DFT results

* Zn5Be4Fe3Si6O24 (space group P1): r2SCAN+U E_f -2.54 eV atom⁻¹
* Hf2SeS2 (space group P3m1): vdW-DF-cx magnetic moment 0.00 μ_B/atom
* Sr7Zr4Nb4O24 (space group R3): DFT-PBEsol E_f -3.15 eV atom⁻¹
* MnCo7(110) surface (space group Fm-3m): DFT-r2SCAN surface energy σ 2.63 J/m2